Simulation summary

Fe5Co2Ni [I4/mmm, no. 139] by PET-OMat-S (machine-learned potential) -> lowest optical phonon at the zone centre (negative if imaginary) 87.80 cm⁻¹
beryllium peroxide [Pa-3, no. 205] by DFT (PBEsol) -> lowest optical phonon at the zone centre (negative if imaginary) 375.0 cm⁻¹, mean electronic relative permittivity 3.839, long-wavelength refractive index (mean over directions) 1.959, birefringence (extraordinary less ordinary index) 0.000
Co4NiVS8 [R3m, no. 160] by DFT (PBEsol) -> lowest optical phonon at the zone centre (negative if imaginary) 154.4 cm⁻¹
Rb2CsRuF6 [Fm-3m, no. 225] by SevenNet-l3i5 (machine-learned potential) -> lowest optical phonon at the zone centre (negative if imaginary) -82.60 cm⁻¹
C4H12F4O2Se2Sn2 [P-1, no. 2], under 1 GPa pressure by rVV10 -> lowest optical phonon at the zone centre (negative if imaginary) 57.34 cm⁻¹
HfTi3C2N2 [R-3m, no. 166] by PET-OMat-S (machine-learned potential) -> lowest optical phonon at the zone centre (negative if imaginary) 123.5 cm⁻¹
In6AlSb7 [R3, no. 146] by DFT-LDA -> lowest optical phonon at the zone centre (negative if imaginary) 46.21 cm⁻¹
K2TeO2F4 [I4/m, no. 87] by DFT (PBEsol) -> lowest optical phonon at the zone centre (negative if imaginary) 87.88 cm⁻¹
C10H10Br2N2 [P-1, no. 2] by SevenNet-0+D3(BJ) (machine-learned potential) -> lowest optical phonon at the zone centre (negative if imaginary) 62.98 cm⁻¹
calcium carbide [I4/mmm, no. 139], +4.5% biaxial strain in (001), no Poisson relaxation by DFT (PBEsol) -> lowest optical phonon at the zone centre (negative if imaginary) 163.1 cm⁻¹, mean electronic relative permittivity 3.936, long-wavelength refractive index (mean over directions) 1.984, birefringence (extraordinary less ordinary index) 0.274; vs observed: unstrained CaC2 (I4/mmm): refractive index 1.75, size of the birefringence 0.05 (at 589 nm)
TiNi6Pb [P4/mmm, no. 123] by PET-OMat-S (machine-learned potential) -> lowest optical phonon at the zone centre (negative if imaginary) 91.94 cm⁻¹
NaAuTe2 [C2/m, no. 12] by MACE-MPA-0 (machine-learned potential) (remark: doubtful: it relaxed to a cell whose proportions differ from the given one's by over 8%) -> lowest optical phonon at the zone centre (negative if imaginary) 53.49 cm⁻¹
C3F6 [P-1, no. 2], under 4 GPa pressure by rVV10 -> lowest optical phonon at the zone centre (negative if imaginary) 59.48 cm⁻¹
CrFe5Ni [R3m] by MEAM (force field) -> lowest optical phonon at the zone centre (negative if imaginary) 46.74 cm⁻¹
TiPtIn [P63/mmc, no. 194] by PET-MAD-S 1.6 (machine-learned potential) -> lowest optical phonon at the zone centre (negative if imaginary) 62.54 cm⁻¹
Hf2W2C3 [C2/m] by MACE-MPA-0 (machine-learned potential) -> lowest optical phonon at the zone centre (negative if imaginary) 114.1 cm⁻¹